First-principles data

monoclinic ZrO2, C_i defect, charge +1, spin 1/2, about C1 symmetry, nucleus: Zr with 7 O at 2.04 to 2.26 Å, 3.02 Å from the atom with the most spin
functional: DD-PBE0 on HSE06 geometries
remark: this charge is never the stable one; the isotropic part lacks core polarization
b(⁹¹Zr) (axial hf coupling, A∥ = a + 2b): -2.55 MHz

ordered Hf0.5Zr0.5O2 in No. 7, N_O-Va_O, polar orthorhombic phase, Hf and Zr in alternate (001) planes, charge 0, spin 1/2, on the O site with 1 Hf and 2 Zr at a mean 2.11 Å and the O site with 2 Hf and 2 Zr at a mean 2.19 Å, about C1 symmetry, nucleus: Zr with 6 O at 2.10 to 2.22 Å, with the most spin
functional: HSE
remark: the isotropic part lacks core polarization
b(⁹¹Zr) (axial hf coupling, A∥ = a + 2b): -16.3 MHz